compound; system; functional; shortest bond from adsorbate N to surface Rh [angstrom]
N2H4 adsorbed on the clean Rh(111) surface; molecularly adsorbed at 1.01 per nm²; rev-vdW-DF2; 2.13